{"formula": "tetragonal Rh2BeH2", "sg": "I4/mmm, No. 139", "xc": "DFT (r2SCAN)", "net magnetic moment [μB/atom]": 0.00}
{"formula": "orthorhombic Ca3Zn6Ga5", "sg": "Imm2, No. 44", "xc": "DFT (r2SCAN)", "net magnetic moment [μB/atom]": 0.00}
{"formula": "tetragonal RbSn2IBr4", "sg": "I4/mcm, No. 140", "xc": "r²SCAN+rVV10", "net magnetic moment [μB/atom]": 0.00}
{"formula": "tetragonal Li2CdSiO4", "sg": "I-4, No. 82", "xc": "r²SCAN+rVV10", "net magnetic moment [μB/atom]": 0.00}
{"formula": "Mg2ZnBN3", "sg": "R3m", "xc": "r²SCAN+rVV10", "net magnetic moment [μB/atom]": 0.00}
{"formula": "trigonal tin(II) bromide", "sg": "P-3m1, No. 164", "xc": "r²SCAN+rVV10", "net magnetic moment [μB/atom]": 0.00}
{"formula": "rhombohedral CsTe2O6", "sg": "R-3m, No. 166", "xc": "DFT (r2SCAN)", "net magnetic moment [μB/atom]": 0.00}
{"formula": "antiperovskite Na3OI", "xc": "r²SCAN+rVV10", "net magnetic moment [μB/atom]": 0.00}
{"formula": "rhombohedral Y2PtTe2", "sg": "R-3m, No. 166", "xc": "r²SCAN+rVV10", "net magnetic moment [μB/atom]": 0.00}
{"formula": "monoclinic CuSe3Cl", "sg": "C2/m, No. 12", "xc": "r²SCAN+rVV10", "net magnetic moment [μB/atom]": 0.00}
{"formula": "cubic SrPdSi", "sg": "P213, No. 198", "xc": "DFT (r2SCAN)", "net magnetic moment [μB/atom]": 0.00}
{"formula": "GeO2", "sg": "P42/nmc", "xc": "r²SCAN+rVV10", "net magnetic moment [μB/atom]": 0.00}
{"formula": "hexagonal URh6Si4", "sg": "P-6m2, No. 187", "xc": "DFT (r2SCAN)", "net magnetic moment [μB/atom]": 0.19}
{"formula": "AgHgVO4", "sg": "C2", "xc": "r²SCAN+rVV10", "net magnetic moment [μB/atom]": 0.00}
{"formula": "rhombohedral Hg3PoF6", "sg": "R-3, No. 148", "xc": "optB86b-vdW", "net magnetic moment [μB/atom]": 0.00}
{"formula": "Ge2I3Cl", "sg": "P3m1", "xc": "r²SCAN+D4", "net magnetic moment [μB/atom]": 0.00}
{"formula": "monoclinic K2Zr3O7", "sg": "P21/m, No. 11", "xc": "r²SCAN+rVV10", "net magnetic moment [μB/atom]": 0.00}
{"formula": "tetragonal SrNiSn3", "sg": "I4mm, No. 107", "xc": "DFT (r2SCAN)", "net magnetic moment [μB/atom]": 0.00}
{"formula": "tetragonal Na2MgNiAs2", "sg": "P4/nmm, No. 129", "xc": "DFT (r2SCAN)", "net magnetic moment [μB/atom]": 0.00}
{"formula": "orthorhombic Ba2AgAuPb6", "sg": "Amm2, No. 38", "xc": "DFT (r2SCAN)", "net magnetic moment [μB/atom]": 0.00}
{"formula": "tetragonal V5OsSi2", "sg": "P-4m2, No. 115", "xc": "DFT (r2SCAN)", "net magnetic moment [μB/atom]": 0.00}
{"formula": "Co3MnO4", "sg": "Cmmm", "xc": "r²SCAN+U", "net magnetic moment [μB/atom]": 0.00}
{"formula": "tetragonal IBr5Cl4", "sg": "I4, No. 79", "xc": "rev-vdW-DF2", "net magnetic moment [μB/atom]": 0.00}
{"formula": "Ni2PtCuN", "sg": "P4/mmm", "xc": "DFT (r2SCAN)", "remark": "the magnetic order is undecided", "net magnetic moment [μB/atom]": 0.21}